Calculations on NH3 adsorbed on a full inhibitor layer of acetic acid (bound by AcOH → C2H3O2* + ½ H2; 7.6 per nm²) on clean ruthenium (0001) surface (A = 1.57 nm² per cell) with r²SCAN+rVV10 (remark: includes a rearrangement of the surface) yield a shortest N–Ru distance between the molecule and the surface (N in the molecule, Ru in the surface) of 2.11 Å, a shortest H–O distance between the molecule and the surface (H in the molecule, O in the surface) of 1.82 Å and a Bader charge of the adsorbate of 0.19 e.